Calculated properties

Task: estimate the r2SCAN+SOC result for calcite calcium carbonate [R-3c].
Answer: spin-orbit-induced spin splitting in the valence band 0.00 meV, k-linear spin-splitting coefficient of the valence band 0.00 eV Å, conduction band spin-splitting energy 0.00 meV and spin-splitting coefficient αCB 0.00 eV Å

Q: What does r2SCAN+SOC give for NaTlBaCl6 [P312]?
A: The spin-orbit-induced spin splitting in the valence band is 13 meV and the conduction band spin-splitting energy is 0.00 meV.

Task: estimate the r2SCAN+SOC result for Zn2TeS [Cm].
Answer: spin-orbit-induced spin splitting in the valence band 2 meV, k-linear spin-splitting coefficient of the valence band 0.19 eV Å, conduction band spin-splitting energy 1 meV and spin-splitting coefficient αCB 0.10 eV Å

Q: What does r2SCAN+SOC give for AuMgRbSe2 [Cmme]?
A: The spin-orbit-induced spin splitting in the valence band is 0.00 meV, the k-linear spin-splitting coefficient of the valence band is 0.00 eV Å, the conduction band spin-splitting energy is 0.00 meV and the spin-splitting coefficient αCB is 0.00 eV Å.